According to mBEEF, ordered Zr0.5Ti0.5N (space group P2/m) (remark: doubtful: it includes the strain energy of another functional's geometry) has a relative energy vs. C2 ordering of 18.20 meV per atom.
According to DFT (PBEsol), Y3LuS4Te2 (space group P1) (Cm-ordered) has a relative energy vs. C2 ordering of 0.297 meV per atom.